1. pristine (0001) surface of hexagonal La₂O₃, ordered monolayer of the carboxylic acid C13H26O2 (R-COOH → RCOO* + H*, R = dodecyl, H* on a surface anion), Γ = 2.99 molecules nm⁻², 2/cell: BEEF-vdW on rev-vdW-DF2 geometries (remark: this kind of calculation missed its lab check; such changes were mostly too negative; includes a rearrangement of the surface) work function shift ΔΦ on coating (vacuum-level step, excluding band bending) -0.83 eV
2. p(2×2) asymmetric-dimer phase of bare Ge(100), gain peak (mostly the antisymmetric C-H stretch of CH3 bonded to N) in the infrared difference spectrum (after less before, reacting groups only, field normal to the surface, 20 cm-1 line width) of the step Hf(NEtMe)4 → Hf(NEtMe)3* + NEtMe*, lateral cell size 1.3 nm²: r²SCAN+rVV10 (remark: not checked against measurements; the product may have lower forms) IR intensity increase ΔI per cell, as one line of the same peak height 13 km/mol